DFT results

1. amorphous InGaZnO4 of low density (4.75 g/cm³), Ga atom (bonded to 4 O at 1.82 to 1.89 Å), defect-free, quenched sample 7: LAK on r2SCAN geometries (remark: such values missed their lab check; a learned potential made the glass; the sign means little, as η is near 1) quadrupole coupling C_Q of ⁷¹Ga 12.9 MHz